Computed values

r2SCAN+rVV10 gives AgTe5 in Cmcm a Drude plasma energy ħΩ_p of 5.43 eV, a Fermi velocity vF (rms) of 7.91 ×10⁵ m/s, a ρ·λ of 14.7 ×10⁻¹⁶ Ω m², a plasma frequency along the direction where it is lowest of 4.57 eV, a largest principal plasma frequency of 6.35 eV and a ρλ product along the best axis of 13.2 ×10⁻¹⁶ Ω m².
DFT-r2SCAN predicts that Ir6La12Ru in R-3 has a Drude plasma energy ħΩ_p of 1.83 eV, a Fermi velocity vF (rms) of 2.75 ×10⁵ m/s, a ρ·λ of 43.0 ×10⁻¹⁶ Ω m², a plasma frequency along the direction where it is lowest of 1.75 eV, a largest principal plasma frequency of 1.99 eV and a ρλ product along the best axis of 35.8 ×10⁻¹⁶ Ω m².
DFT-r2SCAN predicts that Ag7Zn5 in C2/m has a Drude plasma energy ħΩ_p of 7.32 eV, a Fermi velocity vF (rms) of 11.6 ×10⁵ m/s, a ρ·λ of 11.1 ×10⁻¹⁶ Ω m², a plasma frequency along the direction where it is lowest of 6.95 eV, a largest principal plasma frequency of 7.58 eV and a ρλ product along the best axis of 10.3 ×10⁻¹⁶ Ω m².
DFT-r2SCAN predicts that Ga3NiPt4Sr2 in P-4m2 has a Drude plasma energy ħΩ_p of 3.20 eV, a Fermi velocity vF (rms) of 3.97 ×10⁵ m/s, a ρ·λ of 21.4 ×10⁻¹⁶ Ω m², a plasma frequency along the direction where it is lowest of 2.72 eV, a largest principal plasma frequency of 3.42 eV and a ρλ product along the best axis of 18.7 ×10⁻¹⁶ Ω m².
DFT-r2SCAN predicts that CCoCuSc2 in P4/mmm has a Drude plasma energy ħΩ_p of 2.87 eV, a Fermi velocity vF (rms) of 4.05 ×10⁵ m/s, a ρ·λ of 25.7 ×10⁻¹⁶ Ω m², a plasma frequency along the direction where it is lowest of 2.77 eV, a largest principal plasma frequency of 2.93 eV and a ρλ product along the best axis of 25.0 ×10⁻¹⁶ Ω m².
r2SCAN+U predicts that BiCu6O8 in Fm-3m has a Drude plasma energy ħΩ_p of 0.29 eV, a Fermi velocity vF (rms) of 1.14 ×10⁵ m/s and a ρ·λ of 757 ×10⁻¹⁶ Ω m².
DFT-r2SCAN gives Ge2La2OSc2 in I4/mmm a Drude plasma energy ħΩ_p of 2.11 eV, a Fermi velocity vF (rms) of 3.02 ×10⁵ m/s, a ρ·λ of 36.5 ×10⁻¹⁶ Ω m², a plasma frequency along the direction where it is lowest of 1.55 eV, a largest principal plasma frequency of 2.33 eV and a ρλ product along the best axis of 31.2 ×10⁻¹⁶ Ω m².
r2SCAN+rVV10 predicts that MgIn3Bi in P-1 has a Drude plasma energy ħΩ_p of 5.86 eV, a Fermi velocity vF (rms) of 9.43 ×10⁵ m/s, a ρ·λ of 14.2 ×10⁻¹⁶ Ω m², a plasma frequency along the direction where it is lowest of 4.64 eV, a largest principal plasma frequency of 6.50 eV and a ρλ product along the best axis of 11.7 ×10⁻¹⁶ Ω m².
DFT-r2SCAN predicts that ThCd2 in P6/mmm has a Drude plasma energy ħΩ_p of 5.25 eV, a Fermi velocity vF (rms) of 6.20 ×10⁵ m/s, a ρ·λ of 11.5 ×10⁻¹⁶ Ω m², a plasma frequency along the direction where it is lowest of 3.48 eV, a largest principal plasma frequency of 7.65 eV and a ρλ product along the best axis of 5.70 ×10⁻¹⁶ Ω m².
DFT-r2SCAN gives BaGa3Pt in Cmcm a Drude plasma energy ħΩ_p of 3.78 eV, a Fermi velocity vF (rms) of 5.85 ×10⁵ m/s, a ρ·λ of 21.7 ×10⁻¹⁶ Ω m², a plasma frequency along the direction where it is lowest of 3.27 eV, a largest principal plasma frequency of 4.03 eV and a ρλ product along the best axis of 18.9 ×10⁻¹⁶ Ω m².
DFT-r2SCAN predicts that AgIr2Mg8 in C2/m has a Drude plasma energy ħΩ_p of 4.74 eV, a Fermi velocity vF (rms) of 6.91 ×10⁵ m/s, a ρ·λ of 16.1 ×10⁻¹⁶ Ω m², a plasma frequency along the direction where it is lowest of 4.42 eV, a largest principal plasma frequency of 5.05 eV and a ρλ product along the best axis of 14.1 ×10⁻¹⁶ Ω m².
DFT-r2SCAN predicts that GaLiPdPt in I-4m2 has a Drude plasma energy ħΩ_p of 7.00 eV, a Fermi velocity vF (rms) of 11.5 ×10⁵ m/s, a ρ·λ of 11.8 ×10⁻¹⁶ Ω m², a plasma frequency along the direction where it is lowest of 5.93 eV, a largest principal plasma frequency of 8.75 eV and a ρλ product along the best axis of 7.29 ×10⁻¹⁶ Ω m².
DFT-r2SCAN predicts that InMg6Sn12 in R-3 has a Drude plasma energy ħΩ_p of 4.99 eV, a Fermi velocity vF (rms) of 7.22 ×10⁵ m/s, a ρ·λ of 15.2 ×10⁻¹⁶ Ω m², a plasma frequency along the direction where it is lowest of 4.98 eV, a largest principal plasma frequency of 5.00 eV and a ρλ product along the best axis of 14.7 ×10⁻¹⁶ Ω m².
DFT-r2SCAN predicts that Ba2Sr in P-3m1 has a Drude plasma energy ħΩ_p of 1.61 eV, a Fermi velocity vF (rms) of 2.69 ×10⁵ m/s and a ρ·λ of 54.1 ×10⁻¹⁶ Ω m².
DFT-r2SCAN predicts that AsSnTi in P4/nmm has a Drude plasma energy ħΩ_p of 5.30 eV, a Fermi velocity vF (rms) of 6.19 ×10⁵ m/s, a ρ·λ of 12.2 ×10⁻¹⁶ Ω m², a plasma frequency along the direction where it is lowest of 3.74 eV, a largest principal plasma frequency of 5.93 eV and a ρλ product along the best axis of 9.95 ×10⁻¹⁶ Ω m².
DFT-r2SCAN predicts that ordered Sr0.5Ca0.5Al in Cmcm has a Drude plasma energy ħΩ_p of 2.28 eV, a Fermi velocity vF (rms) of 4.12 ×10⁵ m/s, a ρ·λ of 42.3 ×10⁻¹⁶ Ω m², a plasma frequency along the direction where it is lowest of 1.82 eV, a largest principal plasma frequency of 2.61 eV and a ρλ product along the best axis of 34.1 ×10⁻¹⁶ Ω m².
DFT-r2SCAN gives As3C3Ta4Ti2 in C2/c a Drude plasma energy ħΩ_p of 3.69 eV, a Fermi velocity vF (rms) of 5.75 ×10⁵ m/s, a ρ·λ of 21.4 ×10⁻¹⁶ Ω m², a plasma frequency along the direction where it is lowest of 3.60 eV, a largest principal plasma frequency of 3.86 eV and a ρλ product along the best axis of 20.1 ×10⁻¹⁶ Ω m².
DFT-r2SCAN predicts that BaMg2GaSi in I4mm has a Drude plasma energy ħΩ_p of 3.68 eV, a Fermi velocity vF (rms) of 6.50 ×10⁵ m/s, a ρ·λ of 24.3 ×10⁻¹⁶ Ω m², a plasma frequency along the direction where it is lowest of 2.83 eV, a largest principal plasma frequency of 4.04 eV and a ρλ product along the best axis of 21.2 ×10⁻¹⁶ Ω m².
DFT-r2SCAN predicts that CCo2LaSi in Cmcm has a Drude plasma energy ħΩ_p of 1.82 eV, a Fermi velocity vF (rms) of 2.28 ×10⁵ m/s, a ρ·λ of 37.5 ×10⁻¹⁶ Ω m², a plasma frequency along the direction where it is lowest of 1.47 eV, a largest principal plasma frequency of 2.25 eV and a ρλ product along the best axis of 27.5 ×10⁻¹⁶ Ω m².
DFT-r2SCAN predicts that HfZrTiPd4P4 in Pm has a Drude plasma energy ħΩ_p of 0.91 eV, a Fermi velocity vF (rms) of 2.15 ×10⁵ m/s, a ρ·λ of 141 ×10⁻¹⁶ Ω m², a plasma frequency along the direction where it is lowest of 0.68 eV, a largest principal plasma frequency of 1.06 eV and a ρλ product along the best axis of 107 ×10⁻¹⁶ Ω m².
DFT-r2SCAN predicts that Ag5Ga4In2 in C2/m has a Drude plasma energy ħΩ_p of 5.94 eV, a Fermi velocity vF (rms) of 9.02 ×10⁵ m/s, a ρ·λ of 13.4 ×10⁻¹⁶ Ω m², a plasma frequency along the direction where it is lowest of 5.58 eV, a largest principal plasma frequency of 6.20 eV and a ρλ product along the best axis of 13.0 ×10⁻¹⁶ Ω m².
DFT-r2SCAN gives CaRh6Sb4 in P-6m2 a Drude plasma energy ħΩ_p of 3.06 eV, a Fermi velocity vF (rms) of 3.77 ×10⁵ m/s, a ρ·λ of 21.2 ×10⁻¹⁶ Ω m², a plasma frequency along the direction where it is lowest of 2.99 eV, a largest principal plasma frequency of 3.19 eV and a ρλ product along the best axis of 18.9 ×10⁻¹⁶ Ω m².
DFT-r2SCAN predicts that TiVGeC in P-6m2 has a Drude plasma energy ħΩ_p of 3.96 eV, a Fermi velocity vF (rms) of 3.85 ×10⁵ m/s, a ρ·λ of 13.5 ×10⁻¹⁶ Ω m², a plasma frequency along the direction where it is lowest of 3.03 eV, a largest principal plasma frequency of 4.35 eV and a ρλ product along the best axis of 11.2 ×10⁻¹⁶ Ω m².
DFT-r2SCAN predicts that NiPb3Tb5 in P63/mcm has a Drude plasma energy ħΩ_p of 2.13 eV, a Fermi velocity vF (rms) of 2.30 ×10⁵ m/s, a ρ·λ of 28.0 ×10⁻¹⁶ Ω m², a plasma frequency along the direction where it is lowest of 1.66 eV, a largest principal plasma frequency of 2.85 eV and a ρλ product along the best axis of 18.0 ×10⁻¹⁶ Ω m².
DFT-r2SCAN gives Sc6Ge2SiS3 in C2/m a Drude plasma energy ħΩ_p of 2.82 eV, a Fermi velocity vF (rms) of 5.37 ×10⁵ m/s, a ρ·λ of 34.7 ×10⁻¹⁶ Ω m², a plasma frequency along the direction where it is lowest of 2.42 eV, a largest principal plasma frequency of 3.05 eV and a ρλ product along the best axis of 29.6 ×10⁻¹⁶ Ω m².
DFT-r2SCAN gives Au3Ca2Si in Pmm2 a Drude plasma energy ħΩ_p of 4.91 eV, a Fermi velocity vF (rms) of 7.51 ×10⁵ m/s, a ρ·λ of 16.3 ×10⁻¹⁶ Ω m², a plasma frequency along the direction where it is lowest of 4.66 eV, a largest principal plasma frequency of 5.25 eV and a ρλ product along the best axis of 14.6 ×10⁻¹⁶ Ω m².
DFT-r2SCAN predicts that Co2YZn5 in Immm has a Drude plasma energy ħΩ_p of 3.74 eV, a Fermi velocity vF (rms) of 4.64 ×10⁵ m/s, a ρ·λ of 17.1 ×10⁻¹⁶ Ω m², a plasma frequency along the direction where it is lowest of 3.18 eV, a largest principal plasma frequency of 4.41 eV and a ρλ product along the best axis of 12.8 ×10⁻¹⁶ Ω m².
DFT-r2SCAN gives Ni3Al9Si in P63/mmc a Drude plasma energy ħΩ_p of 4.68 eV, a Fermi velocity vF (rms) of 5.75 ×10⁵ m/s, a ρ·λ of 13.7 ×10⁻¹⁶ Ω m², a plasma frequency along the direction where it is lowest of 4.27 eV, a largest principal plasma frequency of 4.87 eV and a ρλ product along the best axis of 12.8 ×10⁻¹⁶ Ω m².
DFT-r2SCAN predicts that Mo8NbW2 in C2/m has a Drude plasma energy ħΩ_p of 6.83 eV, a Fermi velocity vF (rms) of 7.87 ×10⁵ m/s, a ρ·λ of 8.76 ×10⁻¹⁶ Ω m², a plasma frequency along the direction where it is lowest of 6.58 eV, a largest principal plasma frequency of 7.09 eV and a ρλ product along the best axis of 8.42 ×10⁻¹⁶ Ω m².
DFT-r2SCAN gives AuPd9Ti2 in P4/mmm a Drude plasma energy ħΩ_p of 3.75 eV, a Fermi velocity vF (rms) of 4.03 ×10⁵ m/s, a ρ·λ of 17.0 ×10⁻¹⁶ Ω m², a plasma frequency along the direction where it is lowest of 2.28 eV, a largest principal plasma frequency of 4.30 eV and a ρλ product along the best axis of 13.6 ×10⁻¹⁶ Ω m².
DFT-r2SCAN predicts that TaWMo6 in P4/mmm has a Drude plasma energy ħΩ_p of 5.98 eV, a Fermi velocity vF (rms) of 7.69 ×10⁵ m/s, a ρ·λ of 11.5 ×10⁻¹⁶ Ω m², a plasma frequency along the direction where it is lowest of 5.95 eV, a largest principal plasma frequency of 6.02 eV and a ρλ product along the best axis of 11.0 ×10⁻¹⁶ Ω m².
DFT-r2SCAN predicts that AlGa2Mg5 in P63/mmc has a Drude plasma energy ħΩ_p of 4.77 eV, a Fermi velocity vF (rms) of 8.21 ×10⁵ m/s, a ρ·λ of 18.4 ×10⁻¹⁶ Ω m², a plasma frequency along the direction where it is lowest of 3.73 eV, a largest principal plasma frequency of 5.21 eV and a ρλ product along the best axis of 15.7 ×10⁻¹⁶ Ω m².